{"compound": "orthorhombic TeSeO4", "space_group": "C222_1, #20", "method": "r2SCAN", "remark": "doubtful: the cell and its end members may not have kept one structure", "energy of mixing ΔE_mix (reference states: TeO2 and SeO2, both in space group P41212) [meV per atom]": 12.96}